Calculated properties

At the r²SCAN+rVV10 level, RuBr2Cl2 [Cmmm] shows a computed band gap of 0.68 eV.